Q: What does rev-vdW-DF2 give for adsorbed atomic aluminum on Al/Ir-terminated IrAl(110) (surface cell area 1.02 nm²)?
A: The surface work function at 1.0 adsorbates/nm² is 4.76 eV, the average QTAIM (Bader) charge per adsorbate at 1.0 nm⁻² is 1.16 e, the surface work function at 3.9 adsorbates/nm² is 4.16 eV, the average QTAIM (Bader) charge per adsorbate at 3.9 nm⁻² is 1.07 e, the surface work function at 9.8 adsorbates/nm² is 4.29 eV and the average QTAIM (Bader) charge per adsorbate at 9.8 nm⁻² is 0.59 e.

Q: What does r2SCAN meta-GGA give for a suspended 1.28 nm diameter [110]-oriented nanowire of Al (Fm-3m) (23-atom repeat unit) (remark: this method missed its lab check on elements' work functions)?
A: The Φ is 4.19 eV.